Ba1 C1 F2 Mn1 O3 (P63/m, no. 176), at a temperature of 300 K / r2SCAN+U / Λ_median of heat-carrying phonons: 6.4 nm / median group speed of heat-conducting phonon modes: 2.4 km s⁻¹ / median lifetime of heat-carrying phonons: 2.6 ps
O4 Sn3 Sr1 (P-62c, no. 190) / DFT-r2SCAN / ⟨ε∞⟩: 5.77
brownmillerite-type dicalcium aluminate / DFT-r2SCAN / average on-site force constant of Ca: 158 N/m / average on-site force constant of Al: 374 N/m / average on-site force constant of O: 232 N/m
B1 Li3 O8 P2 (P-1, no. 2), positive charge carriers (holes) / HSE06 + SOC (remark: The holes are so heavy that they may hop rather than move in bands, which the calculation assumes) / S (900 K, doping 1e+18 cm⁻³): 840 μV K⁻¹ / S (900 K, doping 1e+19 cm⁻³): 642 μV K⁻¹ / S (900 K, doping 1e+20 cm⁻³): 443 μV K⁻¹ / S (900 K, doping 1e+21 cm⁻³): 245 μV K⁻¹